{"compound": "MoO₂F₂ + BCl₃ → MoO₂ClF + BCl₂F ligand-exchange transition state in the gas phase", "system": "reaction path with 2S+1 = 1", "method": "ωB97X-D3(BJ)", "d(Mo–F) of the breaking bond [Å]": 1.94, "Mayer bond order for the Mo-F bond being cleaved": 0.56, "d(B–Cl) of the breaking bond [Å]": 1.83, "Mayer bond order for the B-Cl bond being cleaved": 1.02, "distance between the Mo and Cl atoms of the bond being made [Å]": 2.80, "Mayer bond order of the forming Mo-Cl bond": 0.34}